First-principles data

compound & system & method & remark & result \\
\hline
amorphous multicomponent oxide with In, Ga and Zn cations in a mole ratio of 3:1:2 & O atom (bonded to 1 In and 2 Ga; 2.68 Å from the defect) at an O vacancy with one H 2.8 Å away (charge -1; as H on metal; the missing O was bonded to 2 In, 1 Ga and 1 Zn; the metals nearest to the vacant site are In at 1.5 Å, In at 2.1 Å, Zn at 2.2 Å, Ga at 2.2 Å and Ga at 3.4 Å) & r2SCAN meta-GGA & such values missed their lab check; a learned potential made the glass; metals trap two of the electrons, and in HSE06 such forms are almost never as stable as charge +1 & quadrupole coupling C_Q of ¹⁷O 5.23 MHz; field-gradient asymmetry η 0.85 \\
F-covered 4H-SiC(11$\bar{2}$0) (bare starting surface, 22.4 F nm⁻²) & periodic surface cell, 1.07 nm² in area & r2SCAN+rVV10 & a rebuilt layer, which a real surface needn't reach & mean Bader charge before the modification (surface Si bonded to 1 F of the added atoms) 2.91 e; mean Bader charge after the modification (surface Si bonded to 1 F of the added atoms) 2.99 e; mean length of the intact back bonds to C before the modification (surface Si bonded to 1 F of the added atoms) 1.887 Å; mean length of the intact back bonds to C after the modification (surface Si bonded to 1 F of the added atoms) 1.858 Å \\
hydroxylated monoclinic-phase HfO$_2$($\bar{1}$11) slab with 2.3 on-top OH, 2.3 bridging OH and 2.3 H$_2$O per nm² & reaction O-H* + InMe3 → O-InMe2* + CH4 (first ligand exchange), slab model with a 1.31 nm² lateral cell & r2SCAN+rVV10 & - & zero-point correction to the transition-state energy (relative to the separated reactants) -0.07 eV; zero-point correction to the reaction energy (from the separated reactants to the separated products) 0.02 eV \\
M-phase (P21/c) Hf$_{0.5}$Zr$_{0.5}$O$_2$ ($\bar{1}$11) film with 6 layers of metal ions and vacuum on both sides & alternating Hf/Zr cation planes, unpassivated, 2 Sc_Hf + 1 V_O per 44 Å² surface cell, dopants in the top cation layer & LDA on r2SCAN+rVV10 geometries & the same calculation in r2SCAN+rVV10 missed its lab check & segregation energy from the film's middle (negative if favorable) -0.726 eV per Sc \\
one Zr atom on free-standing monolayer 1H-MoSe2 with one Se vacancy in the upper face & - & RPBE on r2SCAN+rVV10 geometries & not checked against measurements; from below, a trap on the path costs more to leave; the highest hop lies on one face, not in the crossing; assumes that the spin changes freely & barrier to pass through the sheet from where it lands (from above) 4.34 eV; barrier to pass through the sheet from where it lands (from below) 0.65 eV \\
clean GaSb(110) surface & etch step (*Cl)(*SbH)GaCl2 → the surface without it + GaCl3(g) (GaCl3 leaving; once the site has reacted with 3 HCl), periodic surface cell, 1.58 nm² in area & ωB97M-V//r2SCAN+rVV10 & not checked against measurements & reaction energy (to the separated products) 1.45 eV \\
atomic I adsorbed on Al-terminated θ-CuAl$_2$(001) precovered with 21.9 Cu per nm² & slab area 1.46 × 10⁻¹⁴ cm² per cell & r2SCAN+rVV10//rev-vdW-DF2 & the same calculation in rev-vdW-DF2 missed its lab check on clean surfaces; the surface itself rearranges; the layer rearranges into a lower form than its reference; the layer is metastable & adsorption energy (negative if bound) -3.33 eV; change in adsorption energy from the clean surface (positive if weaker) -0.35 eV \\
w-aluminum nitride & complex of a titanium-for-aluminum substitution and an oxygen-for-nitrogen substitution, charge +1, spin 1/2, about Cs symmetry, nucleus: Ti with 3 N at 1.94 to 2.07 Å and 1 O at 2.10 Å, part of the defect and with the most spin & HSE06 hybrid DFT & not checked against measurements & quadrupole coupling eQVzz/h of ⁴⁷Ti -31.0 MHz; field-gradient asymmetry η 0.32 \\
Ga-Zn-O in the amorphous phase (Ga:Zn at. ratio 2:1) & O atom (bonded to 1 Ga and 3 Zn; to 1 Ga and 2 Zn without the defect; 3.43 Å from the defect) at interstitial H (charge -1; as H on metal; nearest metals Ga at 1.6 Å, Zn at 2.1 Å, Ga at 2.3 Å, Ga at 2.9 Å and Ga at 3.1 Å) & HSE06 on r2SCAN geometries & such values missed their lab check; a learned potential made the glass; usually not the lowest form at this charge; includes a lasting rearrangement of the glass; the sign means little, as η is near 1 & quadrupole coupling C_Q of ¹⁷O 3.48 MHz \\
α-cristobalite SiO$_2$(101) surface with 4.9 single silanol groups per nm² & band of the O-H stretch of weakly hydrogen-bonded OH bonded to Si (the higher in wavenumber of 2 such; one mode per cell) at the reacting site after the step O-SiMe3* + ZnEt2 → O-ZnEt* + SiMe3Et (earlier: SiMe3(NMe2) binds at O-H and loses NMe2 as HNMe2), computational cell 1.6 nm² in area & DFT (PBEsol) & such values missed their lab check in r2SCAN+rVV10; the product may have lower forms & harmonic wavenumber 3525 cm-1 \\
NH$_2$/NH-terminated β-Si$_3$N$_4$(0001) (6.0 NH$_2$ nm⁻², 6.0 NH nm⁻²) & band of the antisymmetric N-H stretch of hydrogen-bonded NH2 bonded to Si (one mode per cell) at the reacting site after the step N-H* + RuCp2 → N-Ru(C5H5)* + CpH, computational cell 1.5 nm² in area & rev-vdW-DF2 & the product may have lower forms & mean length of the stretching bonds 1.021 Å \\
gaseous MoCp(CO)3 & name: tricarbonyl(cyclopentadienyl)molybdenum & G0W0@ωB97X-D3(BJ)//ωB97X-D3(BJ) & not checked against measurements & binding energy of occupied level 1 (counted from the highest, with levels of like energy grouped) 7.7 eV; binding energy of occupied level 2 (counted from the highest, with levels of like energy grouped) 8.0 eV; binding energy of occupied level 3 (counted from the highest, with levels of like energy grouped) 9.8 eV; binding energy of occupied level 4 (counted from the highest, with levels of like energy grouped) 10.1 eV; binding energy of occupied level 5 (counted from the highest, with levels of like energy grouped) 13.3 eV; binding energy of occupied level 6 (counted from the highest, with levels of like energy grouped) 13.7 eV \\
third transition state in the aqueous cleavage of the Si-O bond of Si(OSiH3)2(OH)-OH (a cluster model of SiO2) by F⁻ with NH4⁺ & 3 further explicit waters, etchant at 1 mol/L, its parts already together, associative path; at this point: Si-O breaks and H transfer & B3LYP-D4/C-PCM & - & Si-O distance (bond to the leaving group) 2.202 Å; magnitude of the imaginary frequency 102 cm-1 \\
H$_2$* on hfac-precovered Rh(211) (2.2 hfac/nm²) & 1.78 nm² cell, hfac: hexafluoroacetylacetonate & r2SCAN+rVV10//rev-vdW-DF2 & the same calculation in rev-vdW-DF2 missed its lab check on clean surfaces; it may split as it lands; the search may have missed a lower arrangement of the layer; the slab's lower magnetic state isn't used & adsorption energy (negative if bound) -0.49 eV \\
(0001)-oriented wurtzite AlN between shorted (111)-oriented platinum electrodes & 8 cation planes thick, fcc Pt strained to fit the film, abrupt single-domain model, with 1 N removed and 1 O added for each outermost cation at its top interface, polarized toward the top interface & PBEsol with a finer k-mesh on r2SCAN+rVV10 geometries & the same calculation in HSE06 missed its lab check; an electrode reconstructed & electron barrier (interface that the polarization points away from) 2.89 eV; electron barrier (interface that the polarization points toward) 0.47 eV; hole barrier (interface that the polarization points away from) 1.24 eV; hole barrier (interface that the polarization points toward) 3.66 eV \\
Ir(CH$_2$CHCH$_2$)$_3$* → Ir(CH$_2$CHCH$_2$)$_2$* + CH$_2$CHCH$_2$* on Ir(111) with 1.9 CH$_2$CHCH$_2$/nm² preadsorbed & slab area 1.61 × 10⁻¹⁴ cm² per cell & harmonic transition-state theory on optB88-vdW//rev-vdW-DF2 & the same calculation in rev-vdW-DF2 missed its lab check on clean surfaces' barriers; may be too fast, as any rise to the separated fragments isn't counted & log10 of the forward rate constant in s⁻¹ (200 °C) 7.2; log10 of the forward rate constant in s⁻¹ (300 °C) 8.4; log10 of the forward rate constant in s⁻¹ (400 °C) 9.2 \\
In-Zn-O in the amorphous phase (In:Zn at. ratio 5:1) & In atom (bonded to 5 O; 3.41 Å from the defect) at interstitial H (charge -1; as a hydroxyl; nearest metals Zn at 2.4 Å, Zn at 2.4 Å, Zn at 2.5 Å, In at 2.5 Å and In at 3.1 Å) & r2SCAN meta-GGA & such values missed their lab check, which had only other elements; a learned potential made the glass; metals trap two of the electrons, and in HSE06 such forms are almost never as stable as charge +1; includes a lasting rearrangement of the glass & quadrupole coupling C_Q of ¹¹⁵In -235 MHz; field-gradient asymmetry η 0.41 \\
wurtzite ZnO co-doped with Na (8.33% of cation sites) and B (8.33% of cation sites) & relaxed lattice parameters and positions (zero stress), one Zn$_{40}$Na$_4$B$_4$O$_{48}$ SQS, no configurational averaging & r2SCAN meta-GGA & not checked against measurements & longitudinal sound speed along c at open circuit 6.16 km/s \\
periclase (magnesium oxide) & complex of an oxygen vacancy and a boron-for-magnesium substitution, charge +2, spin 1/2, about Cs symmetry, nucleus: Mg with 5 O at 2.03 to 2.21 Å, 3.05 Å from the atom with the most spin, mean of 2 alike & r2SCAN on HSE06 geometries & - & quadrupole coupling eQVzz/h of ²⁵Mg -6.43 MHz; net spin on the atom (in its Voronoi cell) 0.145 electrons \\
pristine Cu(111) & band of the skeletal bend at C bonded to Mo and O (mixed with the skeletal bend at Mo bonded to five C and four Cu; the 3rd highest in wavenumber of 3 such; 3 modes per cell) at the reacting site after the step Mo(CO)6 → Mo(CO)5* + CO*, computational cell 0.9 nm² in area & DFT (PBEsol) & such values missed their lab check in r2SCAN+rVV10; the product may have lower forms & harmonic wavenumber (intensity-weighted mean) 353 cm-1 \\
diamond cubic silicon & complex of lithium at an interstitial site and substitutional gold, charge 0, spin 1, about C3v symmetry, nucleus: Si with 3 Si at 2.35 to 2.36 Å, 1 Au at 2.45 Å and 1 Li at 2.70 Å, 2.45 Å from the atom with the most spin, mean of 3 alike & HSE06 hybrid DFT & the ground state is unsure; the isotropic part lacks core polarization & principal ²⁹Si hyperfine value (smallest in size) -40.9 MHz; principal ²⁹Si hyperfine value (middle in size) -41.3 MHz; principal ²⁹Si hyperfine value (largest in size) -85.1 MHz \\
monoclinic zirconia & complex of a niobium-for-zirconium substitution and a magnesium-for-zirconium substitution, charge -2, spin 1/2, about C1 symmetry, nucleus: O with 3 Zr at 2.13 to 2.27 Å and 1 Nb at 2.19 Å, 2.19 Å from the atom with the most spin & r2SCAN on HSE06 geometries & - & net spin on the atom (in its Voronoi cell) 0.029 electrons \\
sinoite (disilicon dinitride oxide) & vanadium-for-silicon substitution, charge -1, spin 1, about C1 symmetry, nucleus: Si with 1 O at 1.63 Å and 3 N at 1.68 to 1.74 Å, 3.06 Å from the atom with the most spin & DD-PBE0 on HSE06 geometries & - & net spin on the atom (in its Voronoi cell) 0.006 electrons \\
an O vacancy near the interface of amorphous SiO2 on amorphous InGaZnO4 (model 2) & 3.2 Å into the amorphous InGaZnO4 from interface 1 & HSE06 hybrid DFT & one site in one model; one charge is only metastable; the glass itself may hold the carrier; the defect moves or rebonds away from this site; a lower state of another sort isn't counted; an unsure charge correction; a lower structure may be missing; this method missed its lab check & transition level above valence band of amorphous InGaZnO4 (+2/0) 2.84 eV \\